Calculated properties

Formula  Space group  Functional  Bulk modulus [GPa]
tetragonal ErRuAsO  P4/nmm, No. 129  DFT (r2SCAN)  120
orthorhombic Cu3AuGa  Pnma, No. 62  DFT (r2SCAN)  147